We ran PET-MAD-S 1.6 (machine-learned potential) on Ag2ZnSiO4 in Pc (-1.5% biaxial strain in the (001) plane) and found that its lowest optical phonon frequency at Γ (imaginary shown as negative) is 45.62 cm^-1. When GaAlB3N5 in R3m, no. 160 (+1.5% (0001) biaxial strain) is calculated with r²SCAN, the εs is 10.5. When Zr2MoPd in Fm-3m, no. 225 is calculated with PET-OMat-S (machine-learned potential), the lowest optical phonon frequency at Γ (imaginary shown as negative) is 148.5 cm^-1. When Hg2SnGeP4 in I-4, no. 82 is calculated with vdW-DF-C09, the cell volume per atom is 23.9 Å³/atom. When Au2PdSn in R3m (on the lattice of Au2CuSn) is calculated with r²SCAN, the ρλ figure of merit for basal-plane transport is 10.14 10⁻¹⁶ Ω m² and the ρλ figure of merit for c-axis transport is 9.828 10⁻¹⁶ Ω m². We ran GGA-PBEsol on WMoN2 in P3m1, no. 156 and found that its lowest optical phonon frequency at Γ (imaginary shown as negative) is 92.73 cm^-1, its ρab (phonon-limited, 300 K) is 64.76 uOhm cm, its phonon contribution to the c-axis resistivity at 300 K is 43.55 uOhm cm, its electron-phonon coupling constant λ is 1.279 and its electronic MFP λe (T = 300 K) is 1.767 nm. When CaPtP in P-6m2 is calculated with r²SCAN, the ρab (phonon-limited, 300 K) is 16.37 uOhm cm, the phonon contribution to the c-axis resistivity at 300 K is 130.7 uOhm cm, the electron-phonon coupling constant λ is 0.598 and the electronic MFP λe (T = 300 K) is 5.810 nm. When SrAuNiZn in R3m, no. 160 is calculated with MACE-MPA-0 (machine-learned potential), the formation energy is -0.32 eV per atom. We ran GGA-PBEsol on GaAlIn2NAs3 in Pmm2, no. 25 and found that its cell volume per atom is 21.8 Å³/atom. We ran r²SCAN on Cd4HgSeTe4 in I-4m2, no. 119 and found that its calculated minimum direct band gap is 0.657 eV. When KNaTl2I4 in P2/m is calculated with r²SCAN, the density is 4.870 g/cm³, the ⟨dNN⟩ is 3.407 Å, the lattice constant a is 8.461 Å, the unit-cell parameter b is 4.873 Å, the unit cell dimension c is 8.562 Å and the β (conventional cell) is 109.1 °. When VWGe in P-62m, no. 189 is calculated with HSE03, the near-Fermi-level density of states (DOS, window half-width ≈ 0.2 eV) is 0.352 states/eV per atom. We ran PET-OMat-S (machine-learned potential) on VTaNbC3 in P-3m1, no. 164 and found that its lowest optical phonon frequency at Γ (imaginary shown as negative) is 68.85 cm^-1. We ran PET-OMat-S (machine-learned potential) on SnSiO4 in Cmmm, no. 65 (shear strain of +3% between the [001] and [010] directions) and found that its E(ε) − E(0) is 2.077 meV per atom and its shear stress is 2.168 GPa. We ran rVV10 on RhAlI6 in C2, no. 5 and found that its bulk modulus B is 20 GPa. We ran GGA-PBEsol on CaAg2S4 in I41/a and found that its C44 is 16.94 GPa, its Voigt-Reuss-Hill Poisson ratio ν_VRH is 0.372, its longitudinal acoustic velocity (polycrystalline average) is 4.176 km s⁻¹, its shear sound speed (polycrystalline) is 1.887 km s⁻¹ and its Debye temperature from elastic constants is 231.4 K.